Simulation summary

With MS1, we obtain for a Sb substitutional on Se in Al2 Mg1 Se4 (I-42m) (1 out of 20) a calculated gap between filled and empty levels of 0.786 eV.
Calculations on O substituting for F (2-fold site) in In2AlF6 (C2/m) (4.17% O) with r2SCAN (remark: doubtful: the cells may differ in a second way, such as a distortion that only some of them made, so their differences needn't come from the stated change) yield a mean distance from the doped site to its nearest neighbour of 1.755 Å.
With r2SCAN, we obtain for Cd2 Se3 Te1 Zn2 (R3m) a hole mass (harmonic mean over directions) of 0.265 m_e.
With HSE06, we obtain for neutral Si on the Zn site (site 2 of 3) in Al3 La2 Si1 Zn4 (P-4m2) (simulation box of 40 atoms) a density of states within about 0.4 eV of the Fermi level of 0.220 states/eV per atom.
Calculations on Al4 C6 Hf1 Zr2 (R-3m) with PET-OMAD-S (machine-learned potential) yield a shear modulus (Hill average) of 129.0 GPa, a Young's modulus (Hill average) of 316.3 GPa, an elastic constant C11 of 373.1 GPa, an elastic constant C12 of 128.0 GPa, an elastic constant C13 of 93.66 GPa and an elastic constant C33 of 358.8 GPa.
With r²SCAN+rVV10, we obtain for Ag1 Cu1 Ni1 Sn1(010) surface (Ama2) (film 13.4 angstroms in thickness) a surface energy of 1.1 J/m2.
With PBEsol+D3(BJ), we obtain for Bi1 Sb1 Se6 Sn2 (R3) a volume of 26 Å³/atom.
With PET-OMat-S (machine-learned potential), we obtain for Ge1 Mn3 (Pm-3n) a longitudinal speed of sound in a polycrystal of 5.689 km/s, a transverse speed of sound in a polycrystal of 3.199 km/s and an elastic Debye temperature of 466.6 K.